First-principles data

With r²SCAN on r²SCAN+rVV10 geometries, we obtain for one NH3 molecule in densified amorphous SiO2 (at one cell's bottleneck, in a ring of 8 Si and 8 O atoms, centred 1.9 Å from the nearest atom of the undisturbed glass, closest contact H to O 1.99 Å) (remark: not checked against measurements; the glass is a bond-switching model) a permeation barrier (highest point on the lowest-barrier path through the glass, relative to the free gas) of 1.07 eV and a migration energy E_m (deepest site to the peak of the lowest-barrier path across the glass) of 1.41 eV.